First-principles data

band alignment (HSE06, as a correction to r²SCAN) predicts that a Sm<sub>2</sub>MgHfO<sub>6</sub>(111) slab (#14) (against: GaAs) (remark: 4f levels left out) has a conduction-band discontinuity ΔE<sub>C</sub> with respect to GaAs (HSE06 hybrid functional) of 2.55 eV, a HSE06 VBO for holes coming from GaAs of 2.32 eV and a lower of the electron and hole barriers from GaAs (HSE06, most stable facet) of 2.32 eV.